α-cristobalite SiO2(101) surface with 4.9 single silanol groups per nm², band of the Hf-O stretch of OH bonded to Hf (the 3rd highest in wavenumber of 3 such; 2 modes per cell) at the reacting site before the step Hf-O-H* + ZrCl4 → Hf-O-ZrCl3* + HCl (earlier: HfCl4 binds at O-H and loses Cl as HCl, then H2O replaces the grafted group's Cl with OH, releasing HCl (three times)), A_cell = 1.6 nm² by r²SCAN+rVV10 (remark: such values missed their lab check in r2SCAN+rVV10) => harmonic wavenumber (intensity-weighted mean) 546 cm-1, harmonic wavenumber with D in place of H 496 cm-1
silicon (001) (clean, 2x1 reconstruction), band of the rock of SiH2 bonded to C and Ge (mixed with the rock of CH3 bonded to Si; one mode per cell) at the reacting site after the step SiH3CH3(g) → SiH2CH3* + H* (at the two atoms of one dimer (bare Si and bare Ge)), A_cell = 2.4 nm² by r²SCAN+rVV10 (remark: the product may have lower forms) => harmonic wavenumber 444 cm-1, harmonic wavenumber with D in place of H 334 cm-1